compound, space group, system, theory, remark, result
Mg3N2, P63/mmc, -, r2SCAN, -, min. optical phonon freq. at Γ (imag. as negative) 144.2 cm⁻¹; average κL at room temperature 11.86 W/(m K); κL perpendicular to c at room temperature 10.30 W/(m K); κL along the c axis at room temperature 14.97 W/(m K); lattice thermal conductivity (κxx + κyy + κzz)/3 at room temperature with one isotope per element 12.10 W/(m K)
monoclinic Hf4NbVC6, "C2/m, monoclinic", -, HSE06, -, mean atomic volume 12 A^3/atom
full-Heusler HfPd2In, -, -, r2SCAN, -, min. optical phonon freq. at Γ (imag. as negative) 89.09 cm⁻¹
wolframite-type InTaO4, -, uniaxial strain ε = -1% along [010], HISS, -, "theoretical direct gap Eg,dir 6.369 eV"
AuSn, P21/m, -, PBEsol, -, λe-ph 0.672; conduction-electron mean free path at room temperature 7.921 nm
orthorhombic Ga2BP3, "Imm2, orthorhombic", -, MACE-MPA-0+D3(BJ) (machine-learned potential), -, θD from elastic constants 433.1 K
tetragonal V5RuGa2, "P-4m2, tetragonal", -, r2SCAN, -, crystal density 7.728 g/cm3; average distance from each atom to its closest neighbor 2.430 Å; lattice constant a 4.711 Å; c-axis lattice parameter 4.794 Å; average distance from the Ga site to its 12 nearest neighbors 2.649 Å
orthorhombic ZnCd3Se2Te2, "Cmm2, orthorhombic", -, PBEsol, without LO-TO splitting, ω_max(Γ) 186 cm⁻¹
InGa5AlSb7, R3m, -, GAM, -, formation energy from the elements -0.1 eV atom⁻¹
triclinic H2InIBr4, "P1, triclinic", -, HSE06+D3(BJ), -, highest Γ-point phonon frequency of the simulation cell 2179 cm⁻¹; formation energy referenced to the P1 phases of H2InI5 and H2InBr5 13.76 meV per atom
hexagonal BaSrAu4, "P6/mmm, hexagonal", -, SCAN, -, density of states N(E) averaged over approximately EF ± 0.2 eV 0.307 states/eV per atom
tetragonal Pd2Ni, "I4/mmm, tetragonal", -, PBEsol, -, incompressibility 207 GPa